Within r²SCAN+rVV10, AgY₃SiSe₇ in P6₃ is found to have a lowest hole effective mass in any crystal direction of 0.68 m_e, an effective hole mass mh* along the direction of largest mass of 2.98 m_e, a magnitude of the exchange splitting of the valence band edge of 0.00 eV and an energy separation between the highest and second-highest valence bands at the VBM k-point of 0.38 eV. Within r²SCAN, ordered Mg₀.₅Zn₀.₅O in P4/mmm is found to have a lowest hole effective mass in any crystal direction of 0.49 m_e, an effective hole mass mh* along the direction of largest mass of 1.66 m_e, a magnitude of the exchange splitting of the valence band edge of 0.00 eV and an energy separation between the highest and second-highest valence bands at the VBM k-point of 0.14 eV. LiGaSe2 in Pna21 was studied in r²SCAN+rVV10, where its lowest hole effective mass in any crystal direction equals 0.44 m_e, its effective hole mass mh* along the direction of largest mass equals 2.04 m_e, its magnitude of the exchange splitting of the valence band edge equals 0.00 eV and its energy separation between the highest and second-highest valence bands at the VBM k-point equals 0.11 eV. Within r²SCAN+rVV10, AgAc₃SiSe₇ in P6₃ is found to have a lowest hole effective mass in any crystal direction of 1.57 m_e, an effective hole mass mh* along the direction of largest mass of 3.75 m_e, a magnitude of the exchange splitting of the valence band edge of 0.00 eV and an energy separation between the highest and second-highest valence bands at the VBM k-point of 0.15 eV. AsS₃ in P4₁32 was studied in r²SCAN+rVV10, where its lowest hole effective mass in any crystal direction equals 2.46 m_e, its effective hole mass mh* along the direction of largest mass equals 2.46 m_e, its magnitude of the exchange splitting of the valence band edge equals 0.00 eV and its energy separation between the highest and second-highest valence bands at the VBM k-point equals 0.45 eV. Within r²SCAN+rVV10, ordered ZnBe₄Se₃.₅S₁.₅ in P2 is found to have a lowest hole effective mass in any crystal direction of 0.36 m_e, an effective hole mass mh* along the direction of largest mass of 1.47 m_e, a magnitude of the exchange splitting of the valence band edge of 0.00 eV and an energy separation between the highest and second-highest valence bands at the VBM k-point of 0.06 eV. Within r²SCAN+rVV10, Ga2S3 in Cmc21 is found to have a lowest hole effective mass in any crystal direction of 0.60 m_e, a magnitude of the exchange splitting of the valence band edge of 0.00 eV and an energy separation between the highest and second-highest valence bands at the VBM k-point of 0.15 eV. TaNi₂Na₃O₆ in C2/m was studied in r²SCAN+U+rVV10, where its lowest hole effective mass in any crystal direction equals 1.68 m_e, its magnitude of the exchange splitting of the valence band edge equals 0.64 eV and its energy separation between the highest and second-highest valence bands at the VBM k-point equals 0.36 eV. AlNi₄Mg₁₂Ca₂LiO₂₀ in C2/m was studied in r²SCAN+U+rVV10, where its lowest hole effective mass in any crystal direction equals 1.85 m_e, its effective hole mass mh* along the direction of largest mass equals 8.64 m_e, its magnitude of the exchange splitting of the valence band edge equals 0.00 eV and its energy separation between the highest and second-highest valence bands at the VBM k-point equals 0.19 eV. Within r²SCAN+rVV10, AlNaS₂ in R-3m is found to have a lowest hole effective mass in any crystal direction of 0.80 m_e, an effective hole mass mh* along the direction of largest mass of 11.62 m_e, a magnitude of the exchange splitting of the valence band edge of 0.00 eV and an energy separation between the highest and second-highest valence bands at the VBM k-point of 0.48 eV. Within r²SCAN+rVV10, GaCsSe₂-mC16 is found to have a lowest hole effective mass in any crystal direction of 1.25 m_e, an effective hole mass mh* along the direction of largest mass of 9.07 m_e, a magnitude of the exchange splitting of the valence band edge of 0.00 eV and an energy separation between the highest and second-highest valence bands at the VBM k-point of 0.22 eV.